Simulation summary

hexagonal SnGaTi4 (P-6m2, No. 187), biaxially strained by -3% in the (11-20) plane / PET-OMAD-S (machine-learned potential) / E_strain: 20.88 meV atom⁻¹ / avg. in-plane stress (+ = tension): -7.085 GPa
trigonal Ca3S2Se (P-3m1, No. 164), -3.6% (10-10) biaxial strain, out-of-plane dimension fixed / DFT-PBEsol / E_strain: 30.01 meV atom⁻¹ / avg. in-plane stress (+ = tension): -6.053 GPa
GaAl2P3 (Imm2), -1% uniaxial strain along [100] / DFT (r2SCAN) / E_strain: 0.942 meV atom⁻¹ / uniaxial stress σ (positive in tension): -1.454 GPa
M'-lutetium orthotantalate, +2.4% (100) biaxial strain, out-of-plane dimension fixed / DFT (r2SCAN) / E_strain: 11.32 meV atom⁻¹ / avg. in-plane stress (+ = tension): 5.557 GPa
hexagonal Al5C3N (P6_3mc, No. 186), +0.5% axial strain in the [11-20] direction / PET-OMAD-S (machine-learned potential) / E_strain: 0.214 meV atom⁻¹ / uniaxial stress σ (positive in tension): 1.228 GPa
rhombohedral Sn6AuNi5 (R-3, No. 148), biaxially strained by -1.5% in the (0001) plane / SevenNet-l3i5 (machine-learned potential) / E_strain: 3.963 meV atom⁻¹ / avg. in-plane stress (+ = tension): -2.288 GPa
ScO2 (C2/m), -1.5% uniaxial strain along [100] / PET-OMat-S+D3(BJ) (machine-learned potential) / E_strain: 1.714 meV atom⁻¹ / uniaxial stress σ (positive in tension): -3.297 GPa
orthorhombic MoMg3P4 (Pmn2_1, No. 31), ε = +1% along [100], all other strain components zero / DFT-PBEsol / E_strain: 0.560 meV atom⁻¹ / uniaxial stress σ (positive in tension): 0.767 GPa
Na4AuIBrCl (P2/m), +1.6% uniaxial strain along [001], other dimensions held / DFT-PBEsol / E_strain: 0.739 meV atom⁻¹ / uniaxial stress σ (positive in tension): 0.546 GPa
rhombohedral Ca3Sb2S4Te2 (R-3m, No. 166), +1.5% (0001) biaxial strain, out-of-plane dimension fixed / r2SCAN+D3(BJ) / E_strain: 4.293 meV atom⁻¹ / avg. in-plane stress (+ = tension): 1.697 GPa
tetragonal ZnMgTe2 (P-4m2, No. 115), +2.4% axial strain in the [001] direction / TM / E_strain: 1.897 meV atom⁻¹ / uniaxial stress σ (positive in tension): 0.875 GPa
trigonal Cu2YLaS4 (P-3m1, No. 164), +1.5% (11-20) biaxial strain, out-of-plane dimension fixed / DFT (r2SCAN) / E_strain: 6.042 meV atom⁻¹ / avg. in-plane stress (+ = tension): 2.266 GPa
Al2In2PAsSb2 (Cm), -1% uniaxial strain along [100] / DFT (r2SCAN) / E_strain: 0.872 meV atom⁻¹ / uniaxial stress σ (positive in tension): -0.997 GPa
monoclinic Au2ScLuO6 (P2/m, No. 10), biaxially strained by +1.5% in the (100) plane / r2SCAN+SOC / E_strain: 6.608 meV atom⁻¹ / avg. in-plane stress (+ = tension): 5.172 GPa
cubic HgBe3Te4 (P-43m, No. 215), biaxially strained by +1.5% in the (110) plane / DFT (r2SCAN) / E_strain: 3.830 meV atom⁻¹ / avg. in-plane stress (+ = tension): 1.575 GPa
trigonal CdAgLaSb2 (P3m1, No. 156), sheared by +3% between the [11-20] and [1-100] axes / rev-vdW-DF2 / E_strain: 2.216 meV atom⁻¹ / tangential stress: 0.835 GPa
tetragonal Zn3MgO4 (I-42m, No. 121), -0.5% axial strain in the [100] direction / PET-OMat-S+D3(BJ) (machine-learned potential) / E_strain: 0.039 meV atom⁻¹ / uniaxial stress σ (positive in tension): -0.248 GPa
rhombohedral Pb3Mg2 (R-3m, No. 166), sheared by +3.6% between the [0001] and [11-20] axes / DFT (r2SCAN) / E_strain: -2.110 meV atom⁻¹ / tangential stress: -0.373 GPa
Cs2SrPb2Se4 (C2/m), -1.5% biaxial strain in the (001) plane, other dimensions held / DFT (LDA) / E_strain: 3.142 meV atom⁻¹ / avg. in-plane stress (+ = tension): -1.046 GPa
cubic AlMn2Mo (Fm-3m, No. 225), biaxially strained by -1.5% in the (001) plane / MACE-MPA-0 (machine-learned potential) / E_strain: 5.195 meV atom⁻¹ / avg. in-plane stress (+ = tension): -4.277 GPa
tetragonal BeO (beryllium monoxide) (P4_2/mnm, No. 136), biaxially strained by +1.5% in the (110) plane / r2SCAN+D3(BJ) / E_strain: 4.925 meV atom⁻¹ / avg. in-plane stress (+ = tension): 7.324 GPa
rhombohedral SnHfCd2O6 (R3, No. 146), +3% (0001) biaxial strain, out-of-plane dimension fixed / MACE-MPA-0 (machine-learned potential) / E_strain: 28.73 meV atom⁻¹ / avg. in-plane stress (+ = tension): 11.08 GPa
orthorhombic Sc4Se3SCl4 (Fmm2, No. 42), biaxially strained by +2% in the (001) plane / SevenNet-l3i5+D3(BJ) (machine-learned potential) / E_strain: 6.716 meV atom⁻¹ / avg. in-plane stress (+ = tension): 2.193 GPa
rhombohedral BiLi2CsBr6 (R-3, No. 148), biaxially strained by +1% in the (10-10) plane / DFT-PBEsol / E_strain: 0.543 meV atom⁻¹ / avg. in-plane stress (+ = tension): 0.239 GPa
Ge7Si3 (R3m), +1.6% biaxial strain in the (11-20) plane / MACE-MPA-0 (machine-learned potential) / E_strain: 5.449 meV atom⁻¹ / avg. in-plane stress (+ = tension): 2.376 GPa
Al2CO (P-4m2), +1% biaxial strain in the (001) plane / DFT-PBEsol / E_strain: 1.421 meV atom⁻¹ / avg. in-plane stress (+ = tension): 2.085 GPa
NaYRuH6 (F-43m), -2.4% biaxial strain in the (111) plane, other dimensions held / PET-OMAD-S (machine-learned potential) / E_strain: 5.707 meV atom⁻¹ / avg. in-plane stress (+ = tension): -4.302 GPa
VCoSi (F-43m), +2.4% biaxial strain in the (001) plane / DFT (r2SCAN) / E_strain: 17.16 meV atom⁻¹ / avg. in-plane stress (+ = tension): 8.621 GPa
tetragonal Ag4NaBr5 (I4/mmm, No. 139), biaxially strained by +0.8% in the (001) plane / MACE-MPA-0 (machine-learned potential) / E_strain: 0.436 meV atom⁻¹ / avg. in-plane stress (+ = tension): 0.331 GPa
monoclinic Au2N2C2SO (Pm, No. 6), +3% (001) biaxial strain, out-of-plane dimension fixed / PET-OMat-S+D3(BJ) (machine-learned potential) / E_strain: 2.816 meV atom⁻¹ / avg. in-plane stress (+ = tension): 0.766 GPa
tetragonal ZnIn2Se4 (zinc indium selenide) (P-42m, No. 111), biaxially strained by -2% in the (001) plane / optB88-vdW+U / E_strain: 3.661 meV atom⁻¹ / avg. in-plane stress (+ = tension): -1.057 GPa
rhombohedral Zn4Hg2S5Se (R3m, No. 160), biaxially strained by +2% in the (0001) plane / DFT (r2SCAN) / E_strain: 6.257 meV atom⁻¹ / avg. in-plane stress (+ = tension): 2.218 GPa